Crystal & System & Method & Remark & Result \\
\hline
clean Ru(0001) surface & reaction Hf(NEtMe)4 → C12H31HfN4* + H* (by C-H scission; Hf(NEtMe)4 = tetrakis(ethylmethylamido)hafnium) at a full inhibitor layer of 3-hexyne (bound by hexyne → C6H9* + ½ H2; 3.2 per nm²), less one molecule per cell,, 1.57 nm² slab cell, gas phase at 10 Pa & transition-state theory on r2SCAN+rVV10 & not checked against measurements; an unconfirmed saddle; with estimated vibrations & Arrhenius parameter E$_{a}$ for the rate constant from the adsorbed state at 250 °C 0.76 eV; log10 of the prefactor of the reaction from the adsorbed state in s⁻¹ at 250 °C 9.7; log10 of the forward rate constant from the adsorbed state (s⁻¹) at 250 °C 2.5; log10 of the fraction of impinging molecules that react at 250 °C -11.7 \\
amorphous Si3N4 with 4.3 NH2 and 4.3 NH per nm², carrying the product of Ru(dmbd)(CO)3 → Ru(dmbd)(CO)2* + CO & reaction Ru(dmbd)(CO)2* + H2 → Ru(dmbd)(CO)2(H2) (which leaves the surface), 1.16 nm² slab cell, gas phase at 10 Pa & transition-state theory on r2SCAN+rVV10 & not checked against measurements; its edge-sharing tetrahedra may be unusually reactive; one patch of a glass that a learned potential made; the slab has a lower form & Arrhenius parameter E$_{a}$ for the rate constant from the adsorbed state at 250 °C 1.04 eV; log10 of the prefactor of the reaction from the adsorbed state in s⁻¹ at 250 °C 13.1; log10 of the forward rate constant from the adsorbed state (s⁻¹) at 250 °C 3.1; lg(k$_{rev}$/s⁻¹), T = 250 °C 8.1; −k$_{B}$ d ln k$_{des}$/d(1/T) of the gaseous product at 250 °C 0.54 eV; log10 of the prefactor of desorption of the gaseous product in s⁻¹ at 250 °C 17.6 \\